DFT results

We ran HSE06 hybrid DFT on Al-site Ca in AlN (charge +1, spin 1, about Cs symmetry, nucleus: Al with 4 N at 1.85 to 1.91 Å, 1.91 Å from the atom with the most spin, mean of 2 alike) (remark: the isotropic part lacks core polarization) and found that its principal ²⁷Al hyperfine coupling of smallest magnitude is -13.2 MHz, its ²⁷Al principal hyperfine constant A_ii (middle in magnitude) is -14.2 MHz and its ²⁷Al principal hyperfine constant A_ii (largest in magnitude) is -14.6 MHz.
When the Ca–Ge complex (Ca_Al–Ge_Al) in corundum (Al2O3) (charge +1, spin 1/2, about C1 symmetry, nucleus: Al with 6 O at 1.84 to 1.98 Å, 1.87 Å from the atom with the most spin) is calculated with HSE06 hybrid DFT (remark: the isotropic part lacks core polarization), the principal ²⁷Al hyperfine coupling of smallest magnitude is -10.1 MHz, the ²⁷Al principal hyperfine constant A_ii (middle in magnitude) is -12.1 MHz and the ²⁷Al principal hyperfine constant A_ii (largest in magnitude) is -12.7 MHz.